DFT results

According to MPB, on r2SCAN with the gap of HSE06, γ-Ag2WO4 (Fd-3m) has a lower wavelength bound of a waveguide's anomalous-dispersion regime of 636 nm.
At the MPB, on r2SCAN+rVV10 with the gap of G₀W₀@r2SCAN level, Ba2CdS3 (Pnma, #62) (gap: G0W0) shows a lower wavelength bound of a waveguide's anomalous-dispersion regime of 689 nm.
At the MPB, on r2SCAN with the gap of HSE06 level, olivine-type CaMgGeO4 shows a lower wavelength bound of a waveguide's anomalous-dispersion regime of 644 nm.
According to MPB, on r2SCAN+rVV10 with the gap of HSE06, CaPbTe2 (I41/amd) has a lower wavelength bound of a waveguide's anomalous-dispersion regime of 862 nm.
At the MPB, on r2SCAN with the gap of HSE06 level, Sr6ZrO8 (Fm-3m) shows a lower wavelength bound of a waveguide's anomalous-dispersion regime of 678 nm.
At the MPB, on r2SCAN with the gap of HSE06 level, clinopyroxene CaMgSi2O6 shows a lower wavelength bound of a waveguide's anomalous-dispersion regime of 572 nm.
At the MPB, on r2SCAN with the gap of HSE06 level, La3YO6 (R-3, #148) shows a lower wavelength bound of a waveguide's anomalous-dispersion regime of 601 nm.
At the MPB, on r2SCAN+rVV10 with the gap of HSE06 level, In5As3S3 (Cm) shows a lower wavelength bound of a waveguide's anomalous-dispersion regime of 1056 nm.
At the MPB, on r2SCAN with the gap of HSE06 level, La5AlSi2O13 (Pm, #6) shows a lower wavelength bound of a waveguide's anomalous-dispersion regime of 565 nm.
At the MPB, on r2SCAN with the gap of G₀W₀@r2SCAN level, KLa2NbO6 (C2/m, #12) (gap: G0W0) shows a lower wavelength bound of a waveguide's anomalous-dispersion regime of 584 nm.
According to MPB, on r2SCAN with the gap of HSE06, ilmenite CdSnO3 (R-3) has a lower wavelength bound of a waveguide's anomalous-dispersion regime of 702 nm.
At the MPB, on r2SCAN with the gap of HSE06 level, HfTiO4 (P21212, #18) shows a lower wavelength bound of a waveguide's anomalous-dispersion regime of 639 nm.
At the MPB, on r2SCAN with the gap of HSE06 level, SrLa4Al4TiO15 (Pmma, #51) shows a lower wavelength bound of a waveguide's anomalous-dispersion regime of 590 nm.
At the MPB, on r2SCAN with the gap of HSE06 level, Ba3GeO5 (I4/mcm, #140) shows a lower wavelength bound of a waveguide's anomalous-dispersion regime of 614 nm.
At the MPB, on r2SCAN with the gap of HSE06 level, orthorhombic Ta3N5 shows a lower wavelength bound of a waveguide's anomalous-dispersion regime of 667 nm.
According to MPB, on r2SCAN with the gap of HSE06, anatase (TiO2) has a lower wavelength bound of a waveguide's anomalous-dispersion regime of 678 nm.
According to MPB, on r2SCAN with the gap of HSE06, double perovskite Ba2LuNbO6 has a lower wavelength bound of a waveguide's anomalous-dispersion regime of 622 nm.
At the MPB, on r2SCAN with the gap of HSE06 level, Tl2CdSnTe4 (I-42m, #121) (remark: the shortest wavelength that was tried) shows a lower wavelength bound of a waveguide's anomalous-dispersion regime of 1382 nm.
According to MPB, on r2SCAN with the gap of HSE06, Ag2ZnGeTe4 (I-4, #82) has a lower wavelength bound of a waveguide's anomalous-dispersion regime of 1708 nm.
According to MPB, on r2SCAN with the gap of HSE06, zinc blende ZnSe has a lower wavelength bound of a waveguide's anomalous-dispersion regime of 797 nm.
According to MPB, on r2SCAN with the gap of HSE06, scheelite SrWO4 (I41/a) has a lower wavelength bound of a waveguide's anomalous-dispersion regime of 603 nm.
At the MPB, on r2SCAN with the gap of HSE06 level, olivine-type LiScGeO4 shows a lower wavelength bound of a waveguide's anomalous-dispersion regime of 615 nm.
According to MPB, on r2SCAN with the gap of HSE06, SrCaSn (Pnma, #62) (remark: the shortest wavelength that was tried) has a lower wavelength bound of a waveguide's anomalous-dispersion regime of 2038 nm.
At the MPB, on r2SCAN with the gap of HSE06 level, α-Bi2O3 (P21/c) shows a lower wavelength bound of a waveguide's anomalous-dispersion regime of 675 nm.